Q: What does MACE-MPA-0+D3(BJ) (machine-learned potential) give for SiGeBi2Te6 (P31m)?
A: The VRH shear modulus G is 15.57 GPa, the Young's modulus (Voigt–Reuss–Hill average) is 39.66 GPa, the highest Γ-point phonon frequency of the simulation cell is 363.0 1/cm, the energy of mixing ΔE_mix (reference states: SiBiTe3 and GeBiTe3, both in space group P-31m) is 1.821 meV per atom and the ν (Hill average) is 0.273.

Task: estimate the PET-OMAD-S (machine-learned potential) result for a neutral As vacancy (next to 2 La and 4 Y) in LaY3As4 (Cmmm) (48-atom cell, from the pure elements).
Answer: formation energy E_f 2.9 eV

Q: What does r2SCAN give for a Ba_Cs center in CuAgCs2Br6 (I4/mmm) (12.5% Ba) (remark: doubtful)?
A: The total magnetic moment per cell is 1 μ_B.

Q: What does PBEsol give for MgRuIrSn (F-43m)?
A: The C44 is 116.5 GPa, the ν (Hill average) is 0.275, the polycrystalline P-wave velocity is 5.243 km s⁻¹, the polycrystalline shear wave velocity is 2.922 km s⁻¹ and the θD from elastic constants is 389.4 K.

Task: estimate the PET-MAD-S 1.6 (machine-learned potential) result for a Pd_Y center in AlB2-type yttrium diboride (1 in 18).
Answer: substitution energy E_sub 2.4 eV

Q: What does PBEsol give for ScTaN2 (P63/mmc)?
A: The heat of formation is -1.9 eV/atom.

Q: What does r2SCAN+SOC give for Ta5Pt (C2/m)?
A: The DOS within ~0.2 eV of EF is 0.604 states/eV per atom.

Q: What does r2SCAN give for the (110) facet of Pd4TaMg3 (P4/mmm) (4.1 Å film)?
A: The surface energy is 1.5 J m-2.

Q: What does r2SCAN give for a V_Mg^{0} center (site 2 of 3) in ordered Mg0.5Cd0.5S (P3m1) (48-atom cell)?
A: The avg. 1NN radial relaxation around the defect (+ outward, − inward) is 0.038 Å and the largest host-atom relaxation distance is 0.208 Å.

Q: What does r2SCAN give for Ga4InPAs4 (Imm2)?
A: The effective mass of electrons is 0.05 mₑ.

Task: estimate the r2SCAN result for the (010) surface of RbCO2 (Pbam) (22.6 Å film).
Answer: workfunction 3.9 eV

Task: estimate the r2SCAN result for a V_H^{0} center (5-fold site) in MgFr2H4 (I4/mmm) (63-atom cell).
Answer: calculated largest gap near EF 2.206 eV and calculated HOMO-LUMO energy gap ΔEHL 0.986 eV

Task: estimate the HSE06 result for a V_Ge^{0} center (site 12 of 13) in SnGe13 (R3m) (42-atom cell).
Answer: calculated HOMO-LUMO energy gap ΔEHL 0.000 eV

Q: What does optPBE-vdW give for the (100) facet of CaBe2Ge2-type Ni2CeAs2 (4.2 Å film)?
A: The DOS within ~0.2 eV of EF is 1.722 states/eV per atom.

Task: estimate the PET-OMat-S (machine-learned potential) result for a neutral H interstitial in TaMn2Ga (Fm-3m) (32-atom cell, from the pure elements).
Answer: formation energy E_f 0.5 eV

Q: What does PBEsol+SOC give for a Ni_Zn center in wurtzite zinc telluride (P6_3mc) (1 in 18) (remark: doubtful: the moment doesn't fit the electron count, so bands are partly filled on this k-mesh)?
A: The total magnetic moment per cell is 1.666 μ_B, the largest local spin magnetic moment μ_spin is 0.877 μ_B and the highest atom-resolved orbital moment mL in absolute value is 0.089 μ_B.